| Compound | Symmetry | Functional | Result |
|---|---|---|---|
| Eu3Cu2Zn2P4 | P-3m1 | DFT-r2SCAN | ε_2^inter(0.5 eV) 17; ε_2^inter(0.75 eV) 11; ε_2^inter(1 eV) 6.7; ε_2^inter(1.25 eV) 3.1; ε_2^inter(1.5 eV) 1.4; ε_2^inter(2 eV) 5.9 |
| Zn2Cu2Sc | I4/mmm | DFT-r2SCAN | ε_2^inter(0.5 eV) 71; ε_2^inter(0.75 eV) 32; ε_2^inter(1 eV) 30; ε_2^inter(1.25 eV) 26; ε_2^inter(1.5 eV) 11; ε_2^inter(2 eV) 7.6 |
| Zn2LiKCl6 | C2/c | r2SCAN+rVV10 | Li quadrupolar coupling magnitude 0.070 MHz; highest-frequency Li NQR line 0.036 MHz; V_zz at the Zn nucleus -2.75 ×10²¹ V/m²; electric field gradient asymmetry η at the zinc nucleus 0.86; Zn quadrupolar coupling magnitude 8.13 MHz; highest-frequency Zn NQR line 2.20 MHz |
| stannane (SnH4) | C2/c | r2SCAN with spin–orbit coupling | SOC-induced valence-band spin splitting 0.00 meV; spin-splitting coefficient α_VB 0.00 eV Å; conduction-band spin splitting 0.00 meV; linear spin-splitting coefficient of the conduction band 0.00 eV Å |
| Cu4Y2LaGe4 | Immm | DFT-r2SCAN | N(E_F) 0.21 per eV per atom |
| NbCo2Pt | P4/mmm | DFT-r2SCAN | d_NN(Co–Pt) 2.63 Å; d_NN(Nb–Co) 2.63 Å |
| C6H4N4S | Pbcn | r2SCAN+rVV10 shifted to the HSE06 gap | n(0) 1.95; high-frequency relative permittivity 3.80; optical constant n at 589 nm 2.05; static electronic birefringence 0.606; optical anisotropy Δn (589 nm) 0.750; Abbe number 11 |
| Ba2Co2Ge2C | P-1 | DFT-r2SCAN | small-sphere absorption in water over the 400–700 nm range 19 μm²/μm³; small-sphere absorption in water over the 700–1350 nm range 7.4 μm²/μm³ |
| GaZn4Ba5 | P4/mmm | DFT-r2SCAN | lightness in the CIE L*a*b* color space 83; CIELAB a* -3; CIELAB b* -2; metric chroma C*_ab 4 |
| IrSc2Ge2 | P4/mbm | DFT-r2SCAN | average volume of scandium atoms by Bader partitioning 11.2 Å3; average volume of iridium atoms by Bader partitioning 25.2 Å3; average volume of germanium atoms by Bader partitioning 19.5 Å3 |
| Sn6AgNi | R-3 | DFT-r2SCAN | real part of the relative permittivity at 633 nm -28; absorptive part ε_2 of the complex permittivity for 633 nm light 28 |
| PtPd4Mg5 | P4/mmm | DFT-r2SCAN | ε_2^inter(0.5 eV) 39; ε_2^inter(0.75 eV) 19; ε_2^inter(1 eV) 13; ε_2^inter(1.25 eV) 9.8; ε_2^inter(1.5 eV) 9.1; ε_2^inter(2 eV) 9.3 |
| lutetium oxycarbonate (Lu2O2(CO3)) | Cmcm | r2SCAN shifted to the HSE06 gap | n(0) 1.86; high-frequency relative permittivity 3.48; optical constant n at 589 nm 1.89; static electronic birefringence 0.097; optical anisotropy Δn (589 nm) 0.102; Abbe number 58 |
| Mo2P3 | C2/m | DFT-r2SCAN | formation energy from the elements -0.5 eV atom⁻¹ |
| simonite (HgTlAs3S6) | - | r2SCAN with spin–orbit coupling | SOC-induced valence-band spin splitting 0.00 meV; spin-splitting coefficient α_VB 0.00 eV Å; conduction-band spin splitting 0.00 meV; linear spin-splitting coefficient of the conduction band 0.00 eV Å |
| BaAsO3 | P1 | DFT-r2SCAN | n(Ba 5p) per atom summed over filled states 5.9; Ba 5p-band center vs. VBM (occupied states) -10.83 eV; n(As 4s) per atom summed over filled states 0.9; As 4s-band center vs. VBM (occupied states) -7.36 eV; n(As 4p) per atom summed over filled states 1.5; As 4p-band center vs. VBM (occupied states) -3.93 eV |
| C11H7N | P21 | DFT-HSE06 | calculated minimum direct band gap 3.43 eV; calculated band gap including spin-orbit coupling 3.34 eV |
| Cr2PbRb2O8 | R-3m | DFT-r2SCAN | V_zz at the Cr nucleus 0.72 ×10²¹ V/m²; electric field gradient asymmetry η at the chromium nucleus 0.00; Cr quadrupolar coupling magnitude 2.61 MHz; highest-frequency Cr NQR line 1.30 MHz |
| La2Pt4Ge3Bi | P-4m2 | DFT-r2SCAN | V/N 21 Å3/atom |
| InZn2SrGe | I4mm | DFT-r2SCAN | formation energy from the elements -0.4 eV atom⁻¹ |
| CrLi4SbPo2O12 | P1 | DFT-r2SCAN | Sb quadrupolar coupling magnitude 118 MHz; highest-frequency Sb NQR line 35.4 MHz |
| Al3Cr4Hf2C3 | C2/c | DFT-r2SCAN | C46 1.5 GPa |
| C12H11BrN2O2S | P-1 | r2SCAN+rVV10 | calculated bandgap 2.2 eV |
| CdBaPH | R-3m | DFT-r2SCAN | n(H 1s) per atom summed over filled states 1.6; H 1s-band center vs. VBM (occupied states) -3.33 eV |
| Mn3CaO5 | P21/m | r2SCAN+U | C11 222 GPa; C12 84.5 GPa; C13 72.1 GPa; C22 256 GPa; C23 110 GPa; C33 230 GPa |
| Mn2La2O7 | Fd-3m | r2SCAN+U | V_zz at the La nucleus -20.4 ×10²¹ V/m²; electric field gradient asymmetry η at the lanthanum nucleus 0.00; La quadrupolar coupling magnitude 102 MHz; highest-frequency La NQR line 21.8 MHz; V_zz at the Mn nucleus 1.73 ×10²¹ V/m²; electric field gradient asymmetry η at the manganese nucleus 0.00 |
| Zn6Cu5Ir | Cmmm | DFT-r2SCAN | ε_2^inter(0.5 eV) 120; ε_2^inter(0.75 eV) 81; ε_2^inter(1 eV) 54; ε_2^inter(1.25 eV) 31; ε_2^inter(1.5 eV) 19; ε_2^inter(2 eV) 11 |
| IrMgSr3O6 | R-3c | DFT-HSE06 | m_h* in the heaviest direction 3.6 m_0; hole density-of-states effective mass 1.9 m_0; VB effective density of states at room temperature 6.4e+19 cm⁻³ |
| GaPdV2 | P4/mmm | DFT-r2SCAN | V_zz at the V nucleus -2.04 ×10²¹ V/m²; electric field gradient asymmetry η at the vanadium nucleus 0.60; V quadrupolar coupling magnitude 2.56 MHz; highest-frequency V NQR line 0.528 MHz; V_zz at the Pd nucleus -10.9 ×10²¹ V/m²; electric field gradient asymmetry η at the palladium nucleus 0.00 |
| Ca2GeSiN4 | I-4 | DFT-r2SCAN | modulus of rigidity 71.0 GPa; modulus of elasticity in tension 182 GPa; Poisson's ratio 0.28; volumetric mass density 3.92 g cm⁻³; bulk modulus of elasticity 124 GPa; universal anisotropic index 2.3 |
| ZrVPt6 | P4/mmm | DFT-r2SCAN | real part of the relative permittivity at 633 nm 14; absorptive part ε_2 of the complex permittivity for 633 nm light 36 |
| SnPdNb2 | Immm | DFT-r2SCAN | mean ε2 over 800–2500 nm (interband only, no Drude term) 31 |